DFT results

* HfZrZnAg in P4mm: r2SCAN+SOC near-Fermi-level density of states (DOS, window half-width ≈ 0.2 eV) 0.369 states/eV per atom, mean carrier speed at the Fermi energy 4.897 10⁵ m/s
* TiPt3 in I4/mmm, on the lattice of TiAl3: DFT-LDA near-Fermi-level density of states (DOS, window half-width ≈ 0.2 eV) 0.655 states/eV per atom, mean carrier speed at the Fermi energy 3.350 10⁵ m/s
* HgCu$_{2}$GeSe$_{2}$Te$_{2}$ in No. 42, under biaxial strain of -0.8% in the (010) plane: DFT-LDA near-Fermi-level density of states (DOS, window half-width ≈ 0.2 eV) 0.092 states/eV per atom, E(ε) − E(0) 1.050 meV atom⁻¹, ⟨σ$_{∥}$⟩ (tension positive) -0.875 GPa
* zirconium dialuminide in No. 191: WC near-Fermi-level density of states (DOS, window half-width ≈ 0.2 eV) 0.399 states/eV per atom, mean carrier speed at the Fermi energy 6.199 10⁵ m/s
* HfNbZn6 in P4/mmm: GGA-PBEsol near-Fermi-level density of states (DOS, window half-width ≈ 0.2 eV) 0.483 states/eV per atom, VRH shear modulus G 62.64 GPa, isotropic Young's modulus in the Voigt–Reuss–Hill (VRH) scheme 161.2 GPa, elastic constant C$_{11}$ 175.0 GPa, elastic constant C$_{12}$ 106.1 GPa, elastic constant C$_{13}$ 98.99 GPa
* Al$_{2}$W in No. 63: HSE near-Fermi-level density of states (DOS, window half-width ≈ 0.2 eV) 0.171 states/eV per atom
* HfTe2 in P63mc, on the lattice of TiTe2: r2SCAN+rVV10 near-Fermi-level density of states (DOS, window half-width ≈ 0.2 eV) 0.293 states/eV per atom
* NiLaCa$_{2}$Ba in No. 123: HSE near-Fermi-level density of states (DOS, window half-width ≈ 0.2 eV) 0.665 states/eV per atom
* Al$_{3}$InN$_{2}$As$_{2}$ in No. 156, under an applied pressure of 5 GPa: vdW-DF3-opt1 near-Fermi-level density of states (DOS, window half-width ≈ 0.2 eV) 0.085 states/eV per atom
* InZnMg$_{2}$ in No. 65, at the lattice parameters of Mg$_{2}$AuIn: GGA-PBEsol near-Fermi-level density of states (DOS, window half-width ≈ 0.2 eV) 0.397 states/eV per atom, polarization-averaged intraband plasma energy 9.174 eV, mean ρ$_{0}$ × λ over crystal directions 8.069 10⁻¹⁶ Ω m²
* Ni$_{5}$V in No. 65: HSE near-Fermi-level density of states (DOS, window half-width ≈ 0.2 eV) 0.565 states/eV per atom
* WCuNi2 in I-4m2: DFT-LDA near-Fermi-level density of states (DOS, window half-width ≈ 0.2 eV) 0.948 states/eV per atom, mean carrier speed at the Fermi energy 2.177 10⁵ m/s
* HfTi3Zr4N2 in Fmmm: DFT-LDA near-Fermi-level density of states (DOS, window half-width ≈ 0.2 eV) 0.968 states/eV per atom
* ZnRh3 in I4/mmm: GGA-PBEsol near-Fermi-level density of states (DOS, window half-width ≈ 0.2 eV) 0.716 states/eV per atom, mean carrier speed at the Fermi energy 3.446 10⁵ m/s, polarization-averaged intraband plasma energy 4.515 eV, Drude ħω_p (ab-plane component) 5.051 eV, ħω_p,c 3.183 eV, mean ρ$_{0}$ × λ over crystal directions 10.62 10⁻¹⁶ Ω m²
* Sn$_{2}$Pd$_{3}$Mg$_{2}$ in No. 160: OFR2 near-Fermi-level density of states (DOS, window half-width ≈ 0.2 eV) 0.384 states/eV per atom
* Rh2PdZn3 in P4/mmm: HSE near-Fermi-level density of states (DOS, window half-width ≈ 0.2 eV) 0.280 states/eV per atom
* VZr$_{2}$Si$_{2}$ in No. 127, at the lattice parameters of Nb$_{2}$VSi$_{2}$: AM05+SOC near-Fermi-level density of states (DOS, window half-width ≈ 0.2 eV) 0.509 states/eV per atom
* L12-ordered CuAu$_{3}$: DFT-LDA (remark: doubtful: the k-mesh, or the interpolation on it, may be too coarse) near-Fermi-level density of states (DOS, window half-width ≈ 0.2 eV) 0.305 states/eV per atom, mean carrier speed at the Fermi energy 8.158 10⁵ m/s
* SrGeP in No. 129: HSE near-Fermi-level density of states (DOS, window half-width ≈ 0.2 eV) 0.240 states/eV per atom
* Sc3Au2Zn3 in P-62m: HSE near-Fermi-level density of states (DOS, window half-width ≈ 0.2 eV) 0.638 states/eV per atom
* AlNiSc$_{2}$ in No. 123: vdW-DF2 near-Fermi-level density of states (DOS, window half-width ≈ 0.2 eV) 0.666 states/eV per atom, mean carrier speed at the Fermi energy 2.977 10⁵ m/s
* Cu$_{4}$Ni in No. 87, under biaxial strain of +1.2% in the (001) plane: AM05 near-Fermi-level density of states (DOS, window half-width ≈ 0.2 eV) 0.425 states/eV per atom, E(ε) − E(0) 1.499 meV atom⁻¹, ⟨σ$_{∥}$⟩ (tension positive) 1.704 GPa
* CuScSi in No. 194, under biaxial strain of -0.8% in the (0001) plane: GGA-PBEsol near-Fermi-level density of states (DOS, window half-width ≈ 0.2 eV) 0.466 states/eV per atom, E(ε) − E(0) 1.733 meV atom⁻¹, ⟨σ$_{∥}$⟩ (tension positive) -2.145 GPa
* Si$_{5}$Ge$_{3}$ in No. 1: optB88-vdW near-Fermi-level density of states (DOS, window half-width ≈ 0.2 eV) 0.097 states/eV per atom